Computed values

At the r2SCAN+rVV10 level, Bi1 Nb1 O6 Si1 in P312 shows an E_form of -2.5 eV atom⁻¹.
According to PBEsol, calcium nitride (Ca₂N) in R3̄m has an E_form of -0.8 eV atom⁻¹.
At the r2SCAN level, Li2 O4 Si1 Tl2 in I4̄2m shows an E_form of -1.9 eV atom⁻¹.
According to PBEsol, Hf2SnN MAX phase in P63/mmc has an E_form of -1.1 eV atom⁻¹.
At the r2SCAN+rVV10 level, platinum scandium chloride (PtSc₆Cl₁₀) in C2/m shows an E_form of -2.1 eV atom⁻¹.
At the r2SCAN+rVV10 level, Ga1 In2 Sb1 Se3 in P3m1 shows an E_form of -0.5 eV atom⁻¹.
At the r2SCAN level, potassium zinc aluminum arsenide (K₂Zn₂AlAs₃) in P6₃mc shows an E_form of -0.6 eV atom⁻¹.
According to r2SCAN, zinc selenide (ZnSe) has an E_form of -0.8 eV atom⁻¹. As measured, it has a formation enthalpy of -159.1 kJ/mol (298 K).
At the r2SCAN level, F6 Ge1 K2 Mg1 in Fm3̄m shows an E_form of -3.0 eV atom⁻¹.
According to r2SCAN+rVV10, Cs2 I5 N1 O1 Ru1 in Pnma has an E_form of -0.9 eV atom⁻¹.
According to PBE, As3 Bi1 Rh6 Sb1 in P6̄m2 has an E_form of -0.4 eV atom⁻¹.
At the PBEsol level, gold gallium antimonide (Au₂Ga₂Sb) in I4/mmm shows an E_form of -0.1 eV atom⁻¹.
According to r2SCAN+rVV10, Br1 Li3 S3 Ti1 in Pmm2 has an E_form of -1.6 eV atom⁻¹.
According to r2SCAN, AgIn₃ intermetallic in Pm3̄m has an E_form of 0.0 eV atom⁻¹.
According to r2SCAN, CsCl-type CaPd has an E_form of -0.7 eV atom⁻¹.
According to r2SCAN, KSCN in Cm has an E_form of -0.5 eV atom⁻¹. Measurements on KSCN (Pbcm) find a formation enthalpy of -200.16 kJ/mol, or -0.51863 eV/atom (298 K).